crystal & symmetry & system & theory & remark & result \\
\hline
CuGePSe & R3m & neutral P-on-Se antisite, 28-atom cell & DFT-r2SCAN & - & mean radial shift ⟨Δr⟩ of the defect's first neighbours (negative if inward) -0.138 Å; maximum host-atom displacement Δr_max 0.172 Å \\
La2PdSi3 & No. 191 & neutral Pd vacancy, 24-atom cell & DFT-r2SCAN & - & mean radial shift ⟨Δr⟩ of the defect's first neighbours (negative if inward) -0.004 Å; maximum host-atom displacement Δr_max 0.029 Å \\
Ca2PtGe2 & No. 12 & neutral Ca vacancy (11-fold site), 30-atom cell & DFT-r2SCAN & - & mean radial shift ⟨Δr⟩ of the defect's first neighbours (negative if inward) -0.009 Å; maximum host-atom displacement Δr_max 0.126 Å \\
HfTi3Ni3Si5 & No. 6 & neutral Si-on-Ti antisite defect (next to 3 Ni, 7 Si and 2 Ti), 24-atom cell & DFT-r2SCAN & doubtful: a label or description may not fit the structure that was computed & mean radial shift ⟨Δr⟩ of the defect's first neighbours (negative if inward) 0.029 Å \\
BaCa2Au2 & Cmc21 & neutral Au vacancy (7-fold site), 30-atom cell & DFT-r2SCAN & - & mean radial shift ⟨Δr⟩ of the defect's first neighbours (negative if inward) 0.017 Å; maximum host-atom displacement Δr_max 0.166 Å \\
CsAgF3 & Cmmm & neutral F vacancy (site 1 of 2), 30-atom cell & DFT-r2SCAN & - & mean radial shift ⟨Δr⟩ of the defect's first neighbours (negative if inward) -0.057 Å; maximum host-atom displacement Δr_max 0.265 Å \\
CdHg4Zn3Te8 & No. 35 & neutral Zn vacancy (site 1 of 2), 32-atom cell & DFT-r2SCAN & - & mean radial shift ⟨Δr⟩ of the defect's first neighbours (negative if inward) -0.137 Å; maximum host-atom displacement Δr_max 0.163 Å \\
MoNi7 & No. 187 & neutral Ni vacancy (site 3 of 3), 24-atom cell & DFT-r2SCAN & - & mean radial shift ⟨Δr⟩ of the defect's first neighbours (negative if inward) -0.030 Å; maximum host-atom displacement Δr_max 0.076 Å \\